[PBEsol+DMFT] RuIrO4 (ruthenium iridium oxide) [I41md], (100)-oriented surface, 9.5 Å thick film: maximum long-time d-shell magnetic moment in the paramagnetic phase = 1.284 μ_B, largest instantaneous d-shell moment m_inst = 2.009 μ_B
[PBEsol+DMFT] intermetallic Ti6Rh7Al16 [Fm-3m], Pt replacing Rh (site 1 of 2), 1/7 substitution: maximum long-time d-shell magnetic moment in the paramagnetic phase = 0.172 μ_B, largest instantaneous d-shell moment m_inst = 1.647 μ_B
[PBEsol+DMFT] Ba3MnN3 [P63/m], (0001) surface, 5.4 Å film: maximum long-time d-shell magnetic moment in the paramagnetic phase = 0.928 μ_B, largest instantaneous d-shell moment m_inst = 1.905 μ_B, mass enhancement m*/m = 1.606
[PBEsol+DMFT] Nb4NiInC2 (niobium nickel indium carbide) [P-6m2], neutral O interstitial defect, 32 atoms per supercell: maximum long-time d-shell magnetic moment in the paramagnetic phase = 0.099 μ_B, largest instantaneous d-shell moment m_inst = 1.705 μ_B
[PBEsol+DMFT] Fe3Ge [Pm-3m], Bi substituting for Fe, 8.33% Bi: maximum long-time d-shell magnetic moment in the paramagnetic phase = 2.023 μ_B, largest instantaneous d-shell moment m_inst = 2.459 μ_B
[PBEsol+DMFT] La2Fe2O3S2 [I4/mmm]: maximum long-time d-shell magnetic moment in the paramagnetic phase = 3.741 μ_B, largest instantaneous d-shell moment m_inst = 3.780 μ_B
[PBEsol+DMFT] RuIrCuAl [P4mm], (110) surface, 6.1 Å film: maximum long-time d-shell magnetic moment in the paramagnetic phase = 0.194 μ_B, largest instantaneous d-shell moment m_inst = 1.543 μ_B, mass enhancement m*/m = 1.103
[PBEsol+DMFT] intermetallic Co3Cu4 [R-3m], Ni replacing Cu (next to 6 Co and 6 Cu), 25% Ni-doped: maximum long-time d-shell magnetic moment in the paramagnetic phase = 1.010 μ_B, largest instantaneous d-shell moment m_inst = 1.672 μ_B
[PBEsol+DMFT] (101)-oriented intermetallic RhCo surface [P4/mmm], 10.5 Å thick film: maximum long-time d-shell magnetic moment in the paramagnetic phase = 1.322 μ_B, largest instantaneous d-shell moment m_inst = 1.844 μ_B, mass enhancement m*/m = 2.519
[PBEsol+DMFT] Ni2AuSe3 (nickel gold selenide) [P-3m1], Pt replacing Ni (6-fold site), 1/12 substitution: maximum long-time d-shell magnetic moment in the paramagnetic phase = 0.082 μ_B, largest instantaneous d-shell moment m_inst = 1.076 μ_B
[PBEsol+DMFT] L10 NiFe [P4/mmm], Cr replacing Fe, 1/16 substitution: maximum long-time d-shell magnetic moment in the paramagnetic phase = 2.256 μ_B, largest instantaneous d-shell moment m_inst = 2.696 μ_B
[PBEsol+DMFT] Nb3B4 [C2/m], Ag substituting for Nb (12-fold site), 1 in 15: maximum long-time d-shell magnetic moment in the paramagnetic phase = 0.075 μ_B, largest instantaneous d-shell moment m_inst = 1.683 μ_B
[PBEsol+DMFT] RuOs3Te4Se4 [C2/m]: maximum long-time d-shell magnetic moment in the paramagnetic phase = 0.056 μ_B, largest instantaneous d-shell moment m_inst = 1.353 μ_B
[PBEsol+DMFT] intermetallic V3Ga2, (100)-cut slab, thickness ≈ 10 Å, In substituted for the outermost Ga: maximum long-time d-shell magnetic moment in the paramagnetic phase = 0.692 μ_B, largest instantaneous d-shell moment m_inst = 2.158 μ_B, mass enhancement m*/m = 1.464
[PBEsol+DMFT] (101)-oriented intermetallic FeRh3Al2 surface [P4/mmm], 5.6 Å thick film: maximum long-time d-shell magnetic moment in the paramagnetic phase = 2.979 μ_B, largest instantaneous d-shell moment m_inst = 3.102 μ_B
[PBEsol+DMFT] Ti5Mn4Ru [P4/mmm]: maximum long-time d-shell magnetic moment in the paramagnetic phase = 0.787 μ_B, largest instantaneous d-shell moment m_inst = 2.134 μ_B, mass enhancement m*/m = 1.562
[PBEsol+DMFT] Mg2Rh5NiB2 (magnesium rhodium nickel boride) [P4/mbm], neutral Ni vacancy, 40 atoms per supercell: maximum long-time d-shell magnetic moment in the paramagnetic phase = 0.801 μ_B, largest instantaneous d-shell moment m_inst = 1.181 μ_B
[PBEsol+DMFT] intermetallic MnFe4 [I4/mmm]: maximum long-time d-shell magnetic moment in the paramagnetic phase = 1.759 μ_B, largest instantaneous d-shell moment m_inst = 2.588 μ_B
[PBEsol+DMFT] Sr2RuAlO6 [Fm-3m] (remark: not the ground state): maximum long-time d-shell magnetic moment in the paramagnetic phase = 2.304 μ_B, largest instantaneous d-shell moment m_inst = 2.628 μ_B
[PBEsol+DMFT] Mo2Co3Si4 [Imm2], (010) surface, 11.6 Å film: maximum long-time d-shell magnetic moment in the paramagnetic phase = 0.204 μ_B, largest instantaneous d-shell moment m_inst = 1.824 μ_B, mass enhancement m*/m = 1.195
[PBEsol+DMFT] L10 PtMn: maximum long-time d-shell magnetic moment in the paramagnetic phase = 3.768 μ_B, largest instantaneous d-shell moment m_inst = 3.898 μ_B
[PBEsol+DMFT] intermetallic Fe2Ir9Ni [P4/mmm], Mn replacing Ni, 1/4 substitution: maximum long-time d-shell magnetic moment in the paramagnetic phase = 0.871 μ_B, largest instantaneous d-shell moment m_inst = 2.285 μ_B
[PBEsol+DMFT] low-temperature orthorhombic La2NiO4, Ba replacing La, 25% Ba-doped: maximum long-time d-shell magnetic moment in the paramagnetic phase = 1.716 μ_B, largest instantaneous d-shell moment m_inst = 1.811 μ_B
[PBEsol+DMFT] Nb2GaB [P63/mmc]: maximum long-time d-shell magnetic moment in the paramagnetic phase = 0.047 μ_B, largest instantaneous d-shell moment m_inst = 1.700 μ_B, mass enhancement m*/m = 1.079
[PBEsol+DMFT] SrTaNiAs2 (strontium tantalum nickel arsenide) [F222]: maximum long-time d-shell magnetic moment in the paramagnetic phase = 0.082 μ_B, largest instantaneous d-shell moment m_inst = 0.991 μ_B, mass enhancement m*/m = 1.106
[PBEsol+DMFT] CrCdO6I [P312] (remark: not the ground state): maximum long-time d-shell magnetic moment in the paramagnetic phase = 2.905 μ_B, largest instantaneous d-shell moment m_inst = 3.061 μ_B
[PBEsol+DMFT] ZnTiNb2O8 (zinc titanium niobium oxide) [P2], neutral O vacancy (site 2 of 4), 24 atoms per supercell: maximum long-time d-shell magnetic moment in the paramagnetic phase = 0.899 μ_B, largest instantaneous d-shell moment m_inst = 1.482 μ_B
[PBEsol+DMFT] intermetallic FePt3Ni3 [Cm]: maximum long-time d-shell magnetic moment in the paramagnetic phase = 2.639 μ_B, largest instantaneous d-shell moment m_inst = 2.858 μ_B
[PBEsol+DMFT] K2MnCl4Br2 [I4/mmm], In replacing Mn, 1/4 substitution: maximum long-time d-shell magnetic moment in the paramagnetic phase = 3.297 μ_B, largest instantaneous d-shell moment m_inst = 3.510 μ_B
[PBEsol+DMFT] BaIrRhO6 (barium iridium rhodium oxide) [P312], neutral Li interstitial defect, 27 atoms per supercell: maximum long-time d-shell magnetic moment in the paramagnetic phase = 0.098 μ_B, largest instantaneous d-shell moment m_inst = 1.258 μ_B
[PBEsol+DMFT] CuGaCr4S8 [F-43m], neutral Cu-on-Cr antisite, 28-atom cell (remark: not the ground state): maximum long-time d-shell magnetic moment in the paramagnetic phase = 3.073 μ_B, largest instantaneous d-shell moment m_inst = 3.294 μ_B
[PBEsol+DMFT] Pb2RuBiO6 [P21/c] (remark: not the ground state): maximum long-time d-shell magnetic moment in the paramagnetic phase = 2.347 μ_B, largest instantaneous d-shell moment m_inst = 2.666 μ_B